{"compound": "ordered Mg₀.₂Zn₀.₈O", "space_group": "I-4m2, tetragonal", "method": "MACE-MPA-0 (machine-learned potential)", "lowest optical phonon at the zone centre (negative if imaginary) [cm⁻¹]": 88.70}
{"compound": "rock-salt SrO", "space_group": "Fm-3m", "system": "-0.8% uniaxial strain along [111]", "method": "r2SCAN meta-GGA", "lowest optical phonon at the zone centre (negative if imaginary) [cm⁻¹]": 215.7, "mean electronic relative permittivity": 3.519, "long-wavelength refractive index (mean over directions)": 1.876, "birefringence (extraordinary less ordinary index)": -0.004, "measured": "unstrained SrO (Fm-3m): electronic permittivity = 3.31 (square of refractive index), refractive index = 1.87 (at 589.3 nm, 293 K)"}
{"compound": "β-beryllium monoxide", "system": "under 10 GPa pressure", "method": "DFT (PBEsol)", "lowest optical phonon at the zone centre (negative if imaginary) [cm⁻¹]": 165.2, "mean lattice thermal conductivity at 300 K [W/(m K)]": 280.9, "lattice thermal conductivity across the c axis at 300 K [W/(m K)]": 229.4, "lattice thermal conductivity along the c axis at 300 K [W/(m K)]": 384.1, "mean lattice thermal conductivity at 300 K with a single isotope of each element [W/(m K)]": 284.0, "measured": "BeO (P63mc) at ambient pressure: thermal conductivity = 2.1 W/(cm K) (density 2.8 g/cm3), thermal conductivity = 240 W/(m K) (99.5% pure ceramic); BeO (bromellite, P63mc) at ambient pressure: thermal conductivity = 370 W/(m K) (in the basal plane)"}
{"compound": "Al₂BGaN₄", "space_group": "I-4, tetragonal", "method": "DFT (PBEsol)", "lowest optical phonon at the zone centre (negative if imaginary) [cm⁻¹]": 281.9, "mean electronic relative permittivity": 5.144, "long-wavelength refractive index (mean over directions)": 2.268, "birefringence (extraordinary less ordinary index)": 0.014}
{"compound": "Cu₃Sn", "space_group": "P6₃/mmc, hexagonal", "system": "+3% biaxial strain parallel to (11-20)", "method": "r2SCAN meta-GGA", "lowest optical phonon at the zone centre (negative if imaginary) [cm⁻¹]": 86.51}
{"compound": "AgAl₃As₂Te₂", "space_group": "P-4m2, tetragonal", "system": "+1.6% biaxial strain in (100), no Poisson relaxation", "method": "DFT (PBEsol)", "lowest optical phonon at the zone centre (negative if imaginary) [cm⁻¹]": 34.52}
{"compound": "Cd2GeTe4", "space_group": "I-4", "method": "WC", "lowest optical phonon at the zone centre (negative if imaginary) [cm⁻¹]": 47.07}
{"compound": "AlCu₂Pt₂", "space_group": "I4/mmm, tetragonal", "method": "PET-OMat-S (machine-learned potential)", "lowest optical phonon at the zone centre (negative if imaginary) [cm⁻¹]": 70.04}